First-principles data

crystal	symmetry	theory	remark	hole mass (harmonic mean over directions) [m_e]
ordered Cd0.2Zn0.8S0.2Se0.8	#119	LDA	-	0.204
CoAsS4	#12	r²SCAN	-	0.891
CuAuHgSiSe4	I-4	HSE	-	0.192
In2SSe2	#44	r²SCAN	doubtful	1.287